Simulation summary

Calculations on La3Pt2Ge2 [Immm] with r2SCAN+D3(BJ)+SOC yield a DOS within ~0.4 eV of EF of 0.719 states/eV per atom.
Calculations on sulfur replacing phosphorus (S_{P}) in Ba2P [Cmce] (1/8 substitution) with DFT-r2SCAN yield a DOS within ~0.4 eV of EF of 0.593 states/eV per atom.
With HSE03, we obtain for sodium replacing lanthanum (Na_{La}) in rhombohedral perovskite LaCuO3 (1/8 substitution) a DOS within ~0.4 eV of EF of 0.194 states/eV per atom.
Calculations on a neutral Mo-on-W antisite in Ta6WMo [I4/mmm] (32-atom cell) with DFT-r2SCAN yield a DOS within ~0.4 eV of EF of 1.047 states/eV per atom.
Calculations on potassium replacing barium (K_{Ba}) (site 1 of 2) in Ba3Fe2ZnO9 [P-3m1] (1/6 substitution) with PBEsol+U+SOC yield a DOS within ~0.4 eV of EF of 0.581 states/eV per atom, a net spin magnetic moment per cell of 14.09 μB, a largest local spin magnetic moment μ_spin of 3.586 μB and a highest atom-resolved orbital moment mL in absolute value of 0.020 μB.
With DFT-HSE06, we obtain for Mg3Y3Pt2Al [P31m] a DOS within ~0.4 eV of EF of 0.580 states/eV per atom.
Calculations on Mo6PtAg [Pm-3] with BEEF-vdW yield a DOS within ~0.4 eV of EF of 0.974 states/eV per atom.
With TASK, we obtain for BaAgSn [P213] a DOS within ~0.4 eV of EF of 0.483 states/eV per atom.
With DFT-PBEsol, we obtain for Sc4BiS2 [P21/m] a DOS within ~0.4 eV of EF of 0.587 states/eV per atom.
Calculations on neutral antisite tantalum on the tungsten sublattice (Ta_{W}) (site 2 of 2) in TaW2SnS8 [P3m1] (periodic cell with 36 atoms) with mBEEF yield a DOS within ~0.4 eV of EF of 0.288 states/eV per atom.
With r2SCAN+SOC, we obtain for tantalum replacing titanium (Ta_{Ti}) in A15 Ti3Pt (1/24 substitution) a DOS within ~0.4 eV of EF of 1.106 states/eV per atom.
Calculations on rhenium replacing tungsten (Re_{W}) (next to 1 S and 5 Se) in TaW3S3Se5 [P1] (1/6 substitution) with DFT (LDA) yield a DOS within ~0.4 eV of EF of 0.304 states/eV per atom.
Calculations on calcium replacing strontium (Ca_{Sr}) in Sr2Al3Sn [R-3m] (1/8 substitution) with DFT-PBEsol yield a DOS within ~0.4 eV of EF of 0.424 states/eV per atom.
With HSEsol, we obtain for NiIn4 [R-3m] a DOS within ~0.4 eV of EF of 0.358 states/eV per atom.
With DFT-PBEsol, we obtain for Th3NpO4Se4 [I4mm] (remark: doubtful) a DOS within ~0.4 eV of EF of 0.558 states/eV per atom and an electron spin polarization in an energy window around EF of 95.86 %.
Calculations on a neutral molybdenum monovacancy (V_{Mo}) (next to 6 Mo and 2 W) in W5Mo3 [Pmm2] (periodic cell with 32 atoms) with HSEsol yield a DOS within ~0.4 eV of EF of 0.407 states/eV per atom.